{"formula": "CuNiCoTi (110)", "sg": "P4mm, #99", "case": "8.4 Å film", "xc": "mBEEF", "DOS within ~0.2 eV of E_F [states/eV per atom]": 0.575, "degree of spin polarisation around E_F [%]": -28.34, "largest local magnetic moment (spin contribution) [Bohr magnetons]": 1.295}
{"formula": "IrTi2Si2", "sg": "C2/m, #12", "case": "Mn_Ir, 1 in 6", "xc": "HSE06", "remark": "doubtful: it includes the strain energy of another functional's geometry", "ΔE_sub [eV]": 2.8}
{"formula": "Pb3SSeTe (100)", "sg": "C2/m, #12", "case": "6.5 Å film", "xc": "HISS", "calculated band gap E_g [eV]": 0.4}
{"formula": "2H-tungsten ditelluride", "case": "Zr_W, 1 in 8", "xc": "LDA", "remark": "doubtful: it includes the strain energy of another functional's geometry", "ΔE_sub [eV]": -1.5}
{"formula": "PdPtMo", "case": "(110) film, about 11 Å thick (on the ordered crystal's own axes), with Ni for the outermost Pd", "xc": "SG4", "DOS within ~0.2 eV of E_F [states/eV per atom]": 0.917}
{"formula": "Zr3Ti3Ge2Si", "sg": "P31m", "case": "Bi substituting for Ge, 1 in 12", "xc": "r2SCAN", "unit-cell parameter a [Å]": 7.063, "unit-cell parameter c [Å]": 3.780, "average bond length at the dopant site (9 nearest neighbors) [Å]": 2.909, "relative variation of the volume per atom [%]": 1.100}
{"formula": "orthorhombic CoMnGe (010)", "case": "5.6 Å film", "xc": "HSE06", "calculated band gap E_g [eV]": 0.0}
{"formula": "Sn2NiPd9", "sg": "P4/mmm, #123", "xc": "HSE06", "remark": "not the ground state; doubtful", "DOS within ~0.4 eV of E_F [states/eV per atom]": 0.652}
{"formula": "Al2OSe2", "sg": "Imm2, #44", "xc": "MACE-MPA-0 (machine-learned potential)", "V/N [Å3/atom]": 24}
{"formula": "Al2CuSe3I (010)", "sg": "Cm, #8", "case": "7.8 Å film", "xc": "PBEsol", "specific surface energy [J/m2]": 0.5}
{"formula": "Hf4BaS8", "sg": "R-3m, #166", "case": "neutral v_Hf (site 1 of 2), 26-atom cell", "xc": "r2SCAN", "average nearest-neighbor outward relaxation at the defect site [Å]": -0.024, "maximum displacement of a host atom from its unrelaxed position [Å]": 0.291}
{"formula": "Bi2In3ScO4", "sg": "Amm2, #38", "xc": "HSE06", "V/N [Å3/atom]": 19}
{"formula": "InRh5Ta4 (110)", "sg": "P4/mmm, #123", "case": "8.1 Å film", "xc": "r2SCAN", "mean nearest-neighbour distance [Å]": 2.663, "distance between the top and bottom atomic planes of the slab [Å]": 7.080, "smallest interatomic separation [Å]": 2.586}
{"formula": "HfSrSb2", "sg": "R-3m, #166", "xc": "r2SCAN", "unit-cell parameter a [Å]": 4.288, "unit-cell parameter c [Å]": 22.66, "density ρ [g/cm³]": 7.034, "mean nearest-neighbour distance [Å]": 3.034, "smallest interatomic separation [Å]": 2.945}
{"formula": "IrPTe", "sg": "P21/c, #14", "xc": "optPBE-vdW", "electron effective mass m* [m_e]": 0.85}
{"formula": "ZnHg3S2Se2", "sg": "Pmm2, #25", "case": "I_S (next to 4 Hg), 1 in 8", "xc": "HSE06", "calculated maximum bandgap in the neighbourhood of the Fermi energy [eV]": 0.487, "calculated occupied-unoccupied gap [eV]": 0.000}
{"formula": "Co5NiS8", "sg": "I-4m2", "case": "neutral Co vacancy (6-fold site), 28-atom cell", "xc": "r2SCAN+rVV10", "DOS within ~0.4 eV of E_F [states/eV per atom]": 0.565}
{"formula": "AlPt3Y2Ge4", "sg": "P-4m2, #115", "case": "Pb_Ge (site 3 of 3), 1 in 16", "xc": "HSE06", "ΔE_sub [eV]": 1.5}
{"formula": "Y2TaNbSe8", "sg": "C2", "xc": "r2SCAN-L", "remark": "doubtful: it includes the strain energy of another functional's geometry", "YNbSe4–YTaSe4 mixing energy (C2/c endmembers as reference) [meV/atom]": -0.181}
{"formula": "Pb4Sr2Te3Se3", "sg": "C2/m, #12", "xc": "MACE-MPA-0 (machine-learned potential)", "isotropic aggregate V_S [km s⁻¹]": 1.765, "elastic-constant Debye temperature T_D [K]": 181.1}
{"formula": "A15 iron (001)", "case": "11.6 Å film", "xc": "CHGNet 0.3.0 (machine-learned potential)", "specific surface energy [J/m2]": 1.6, "measured": "Fe (phase not stated): mean surface energy 1.95 J/m² (crystal-vapour)"}
{"formula": "LaAu4AgGa2", "sg": "R-3m", "case": "neutral Ga-on-Ag antisite, 32-atom cell", "xc": "r2SCAN", "average nearest-neighbor outward relaxation at the defect site [Å]": -0.099, "maximum displacement of a host atom from its unrelaxed position [Å]": 0.125}
{"formula": "Zr3SeTe5", "sg": "P3m1, #156", "case": "neutral H_i, 36-atom cell, from the pure elements", "xc": "MACE-MPA-0 (machine-learned potential)", "remark": "doubtful: it includes the strain energy of another functional's geometry", "formation energy [eV]": 0.5}
{"formula": "Pt2NiCo2", "sg": "Amm2, #38", "xc": "PBEsol", "remark": "doubtful: it relaxed to a cell whose proportions differ from the given one's by over 8%", "E_form [eV atom⁻¹]": -0.1}
{"formula": "MgSe2 (010)", "sg": "C2/m, #12", "case": "8.9 Å film", "xc": "MS0", "remark": "doubtful", "specific surface energy [J/m2]": 0.5}
{"formula": "Ni6VSi", "sg": "P4/mmm, #123", "xc": "PBEsol", "remark": "doubtful: the average over energy may be far from the value at the Fermi level itself, and can even change the other way", "DOS within ~0.4 eV of E_F [states/eV per atom]": 0.842}
{"formula": "CrW4Ta3 (110)", "sg": "P4/mmm, #123", "case": "11.1 Å film", "xc": "LDA", "DOS within ~0.2 eV of E_F [states/eV per atom]": 0.710}
{"formula": "Ni17Si", "sg": "C2/m, #12", "case": "middle pair", "xc": "r2SCAN", "DOS within ~0.4 eV of E_F [states/eV per atom]": 1.296, "degree of spin polarisation around E_F [%]": -70.95, "net spin magnetization integrated over the cell [Bohr magnetons]": 20.02, "largest local magnetic moment (spin contribution) [Bohr magnetons]": 0.708}
{"formula": "Zr6C2O (010)", "sg": "Pnnm, #58", "case": "8.5 Å film", "xc": "PBEsol", "calculated band gap E_g [eV]": 0.0}
{"formula": "HfZrO4", "sg": "I41/a", "case": "neutral Zr-on-Hf antisite, 24-atom cell", "xc": "PBE0@PBE", "calculated maximum bandgap in the neighbourhood of the Fermi energy [eV]": 6.925, "calculated occupied-unoccupied gap [eV]": 6.925}
{"formula": "Hf3Ge2", "sg": "P4/mbm, #127", "xc": "r2SCAN", "unit-cell parameter a [Å]": 7.115, "unit-cell parameter c [Å]": 3.702, "density ρ [g/cm³]": 12.06, "mean nearest-neighbour distance [Å]": 2.701, "smallest interatomic separation [Å]": 2.630, "measured": "a = 7.06, c = 3.72 Å (U3Si2 type)"}
{"formula": "Bi3SbS3Te3", "sg": "Cm, #8", "xc": "r2SCAN+D3(BJ)", "calculated maximum bandgap in the neighbourhood of the Fermi energy [eV]": 0.663, "calculated occupied-unoccupied gap [eV]": 0.663}